Task: estimate the r2SCAN result for an extra H atom in amorphous Ta50C25N25 (mean over cells, without zero-point energy) (remark: not checked against measurements; the chain of hops may not join up in DFT; a cell of the glass isn't fully settled; the settled glass's own saddles weren't calculated, which makes the barrier unsure; for H in metallic glasses such barriers are mostly above the measured ones; a learned potential made the glass).
Answer: activation energy for permeation per atom relative to H2 gas 1.02 eV and activation barrier for diffusion 1.52 eV